With r²SCAN, we obtain for Y2InGe2 (space group P4/mbm) a Bader partial charge averaged over Y sites of 1.59 e, a Bader partial charge averaged over In sites of -0.41 e and a Bader partial charge averaged over Ge sites of -1.38 e.
Calculations on orthorhombic ZrHfSc2 (space group Pmm2) with r²SCAN yield a Bader partial charge averaged over Sc sites of 0.96 e, a Bader partial charge averaged over Hf sites of -1.26 e and a Bader partial charge averaged over Zr sites of -0.65 e.
With r2SCAN+U, we obtain for orthorhombic MnFe3P4O16 (space group Pmn21) a Bader partial charge averaged over Mn sites of 1.94 e, a Bader partial charge averaged over Fe sites of 2.03 e, a Bader partial charge averaged over P sites of 3.88 e and a Bader partial charge averaged over O sites of -1.47 e.
Calculations on CaLaAu2 (space group P21/m) with r²SCAN yield a Bader partial charge averaged over Ca sites of 1.40 e, a Bader partial charge averaged over La sites of 1.48 e and a Bader partial charge averaged over Au sites of -1.44 e.
With r²SCAN, we obtain for tetragonal Ga9Ru5Ca2 (space group I4/mmm) a Bader partial charge averaged over Ca sites of 1.32 e, a Bader partial charge averaged over Ru sites of -0.73 e and a Bader partial charge averaged over Ga sites of 0.11 e.
With r2SCAN+rVV10, we obtain for CsReH2Br8 (space group C2/m) a Bader partial charge averaged over Cs sites of 0.87 e, a Bader partial charge averaged over Re sites of 1.57 e, a Bader partial charge averaged over H sites of 0.22 e and a Bader partial charge averaged over Br sites of -0.36 e.
With r²SCAN, we obtain for cubic Tl4RbF12 (space group Im-3m) a Bader partial charge averaged over Rb sites of 0.91 e, a Bader partial charge averaged over Tl sites of 1.86 e and a Bader partial charge averaged over F sites of -0.70 e.
Calculations on monoclinic TcSrN3 (space group C2/c) with r²SCAN yield a Bader partial charge averaged over Sr sites of 1.60 e, a Bader partial charge averaged over Tc sites of 2.01 e and a Bader partial charge averaged over N sites of -1.20 e.